| formula | symmetry | method | phonon-limited in-plane resistivity ρ_ab at 300 K [micro-ohm cm] | ρ_ph(300 K) along c [micro-ohm cm] | electron-phonon mass enhancement parameter λ | average distance an electron travels between collisions at 300 K [nm] |
|---|---|---|---|---|---|---|
| Ag2 Al2 Cu2 Hf1 Zr1 | P-4m2, #115 | r²SCAN | 22.84 | 23.73 | 0.477 | 5.821 |